Simulation summary

| formula | space group | functional | energy of mixing from Ba2Bi2O5 and Ba2Sb2O5 in the P21/c structure [meV/atom] |
|---|---|---|---|
| Ba2BiSbO5 | P21 | DFT (LDA) | -9.364 |